Calculated properties

HISS run on Au6NiPd(100) surface in I4/mmm, tetragonal, 10.1 Å film finished: work function φ = 5.15 eV
r²SCAN run on Cs2TcBr4I2 in I4/mmm, (100) surface, 11.7 Å film finished: average nearest-neighbor distance = 2.844 angstrom, slab thickness between the outermost nuclei = 11.36 angstrom, shortest interatomic contact = 2.502 angstrom
HSE06 run on NiLaO6I(11-20) surface in P312, trigonal, 7.8 Å film finished: average nearest-neighbor distance = 1.891 angstrom, slab thickness between the outermost nuclei = 6.534 angstrom, shortest interatomic contact = 1.806 angstrom
LDA run on U3Si in I4/mcm, Ge substituting for Si, 25% Ge finished: density of states within about 0.4 eV of the Fermi energy = 2.339 states/eV per atom
r²SCAN run on LaPtPdIn in R3m, Ag substituting for In, 1 in 8 finished: density of states within about 0.4 eV of the Fermi energy = 0.454 states/eV per atom
r²SCAN+rVV10 run on IrMg4Ca in Pmma, orthorhombic, neutral iridium vacancy, 24-atom cell, from the pure elements (remark: doubtful: it includes the strain energy of another functional's geometry) finished: energy of formation = 1.80 eV
PBEsol+SOC run on TaOCl2Br in C2/m, monoclinic, tellurium substitutional on chlorine (2-fold site), 1 in 12 finished: total spin moment per cell = 0.938 Bohr magnetons, maximum spin magnetic moment on a single atom = 0.421 Bohr magnetons, largest absolute orbital contribution to an atom's magnetic moment = 0.014 Bohr magnetons
HSE06 run on GdTaO4 in P2/c finished: calculated widest gap in the density of states around EF = 5.693 eV, calculated HOMO-LUMO gap = 5.693 eV, maximum spin magnetic moment on a single atom = 6.845 Bohr magnetons
r²SCAN+rVV10 run on NbNiAl2 in P4/mmm finished: density of states within about 0.2 eV of the Fermi energy = 0.425 states/eV per atom, ⟨vF⟩ = 4.545 10⁵ m/s
r²SCAN run on BaSrBiAt in R3m, (11-20) surface, 7.5 Å film finished: conduction band minimum below the vacuum level = 2.66 eV
r²SCAN+rVV10 run on Al4NiIr2Ru(110) surface in P4mm, tetragonal, 6.3 Å film finished: specific surface energy = 2.48 J m⁻²
LDA run on CdPb2O2BrCl in P-1, triclinic finished: calculated energy band gap = 2.10 eV
r²SCAN run on In3GaB4As6Sb2 in P1 finished: density of states within about 0.4 eV of the Fermi energy = 0.095 states/eV per atom, enthalpy of mixing ΔH_mix from the Cm end members In2B2As3Sb and Ga2B2As3Sb = 1.332 meV/atom
optB88-vdW run on LuB2C in Pbam, orthorhombic finished: density of states within about 0.4 eV of the Fermi energy = 0.185 states/eV per atom
AM05 run on Cs3KAu4 in Im-3m finished: atomic volume = 35.9 Å³ per atom
PBEsol run on Pt3Li4Si in R32, rhombohedral finished: density of states within about 0.4 eV of the Fermi energy = 0.258 states/eV per atom
SOGGA run on chalcopyrite ZnSiAs2, antimony substitutional on arsenic, 1 in 16 finished: energy of substitution = 0.67 eV
HSE06 run on NbSiSb(101) surface in P4/nmm, tetragonal, 6.6 Å film finished: density of states within about 0.2 eV of the Fermi energy = 0.634 states/eV per atom
PBEsol run on In6NP3As2 in Pm, monoclinic, neutral indium interstitial, 24-atom cell finished: maximum change in position of a host atom = 0.911 angstrom
HSE06 run on CuSrNaF6 in P312, trigonal, neutral copper interstitial, 27-atom cell finished: calculated HOMO-LUMO gap = 0.000 eV, total spin moment per cell = 5 Bohr magnetons, maximum spin magnetic moment on a single atom = 1.037 Bohr magnetons
r²SCAN+D3(BJ)-ATM run on AlZn2NO2 in Cmc2_1, orthorhombic, copper substitutional on zinc, 1 in 12 finished: energy of substitution = 2.38 eV
HSE12 run on AlCuNiNb(110) surface in F-43m, cubic, 8.5 Å film (remark: doubtful: it includes the strain energy of another functional's geometry) finished: specific surface energy = 1.99 J m⁻²
HSE12s run on TaCaGe in P4/nmm, tetragonal, neutral tantalum vacancy, 24-atom cell finished: density of states within about 0.4 eV of the Fermi energy = 0.542 states/eV per atom
BEEF-vdW run on FePd6Zn5 in C2/m, (100) surface, 19.6 Å film finished: net magnetization = 0.28 Bohr magnetons per atom
PBEsol run on Au5Zn2Ga2 in C2/m, (110) surface, 7.8 Å film finished: average nearest-neighbor distance = 2.609 angstrom, slab thickness between the outermost nuclei = 5.571 angstrom, shortest interatomic contact = 2.555 angstrom
r²SCAN run on ZnPt6Sb in P4/mmm, tetragonal, neutral platinum vacancy (next to 8 Pt and 4 Zn), 32-atom cell, from the pure elements finished: energy of formation = 1.50 eV
optB88-vdW run on SrS3(010) surface in Aea2, orthorhombic, 16.1 Å film (remark: doubtful: it includes the strain energy of another functional's geometry) finished: specific surface energy = 0.47 J m⁻²
PBEsol run on Mg2SrBa3S4Br4 in Amm2, orthorhombic finished: enthalpy of formation = -2.03 eV atom⁻¹
HISS run on GdSeO3Cl in Pnma, orthorhombic finished: maximum spin magnetic moment on a single atom = 6.918 Bohr magnetons
r²SCAN run on NiNbGe(100) surface in Pnma, orthorhombic, 6.2 Å film finished: density of states within about 0.2 eV of the Fermi energy = 1.077 states/eV per atom
GAM run on Sc8Si3Te4Se in R-3m, rhombohedral, neutral scandium vacancy (next to 1 Se, 2 Si and 3 Te), 32-atom cell, from the pure elements (remark: doubtful: it includes the strain energy of another functional's geometry) finished: energy of formation = 2.22 eV
PBEsol run on SrBa2Si3O9 in R-3m, rhombohedral finished: enthalpy of formation = -2.84 eV atom⁻¹